- clean monoclinic ZrO2(001), ordered monolayer of the amine C18H39N (R-NH2 → RNH2*, R = octadecyl): optB88-vdW on rev-vdW-DF2 geometries (remark: not checked against measurements; the surface may rebuild to a lower form; a small difference, which magnifies errors; at one density or more, includes a rearrangement of the surface) differential reaction energy per molecule from 2.48 to 3.73 molecules/nm² (negative = favorable) -3.8 eV
- bare Ta(110), ordered monolayer of the phosphonic acid C12H11O3P (R-PO(OH)2 → RPO3H* + ½ H2, R = biphenyl-4-yl): optB88-vdW on rev-vdW-DF2 geometries (remark: not checked against measurements; a small difference, which magnifies errors) differential reaction energy per molecule from 3.72 to 4.35 molecules/nm² (negative = favorable) -3.6 eV
- bare SnO2(110) in the rutile structure, ordered monolayer of the carboxylic acid C12H24O2 (R-COOH → RCOO* + H*, R = undecyl, H* on a surface anion): rev-vdW-DF2 (remark: not checked against measurements; sensitive to the slab's thickness; a small difference, which magnifies errors) differential reaction energy per molecule from 2.33 to 3.11 molecules/nm² (negative = favorable) -2.5 eV
- bare TiO2(110) in the rutile structure, ordered monolayer of the carboxylic acid C12H25NO2 (R-COOH → RCOO* + H*, R = 11-aminoundecyl, H* on a surface anion): optB88-vdW on rev-vdW-DF2 geometries (remark: not checked against measurements; sensitive to the slab's thickness; a small difference, which magnifies errors; at one density or more, not every molecule is bonded to the surface; at one density or more, protons moved, so the layer isn't quite the equation's product) differential reaction energy per molecule from 3.49 to 5.23 molecules/nm² (negative = favorable) -2.3 eV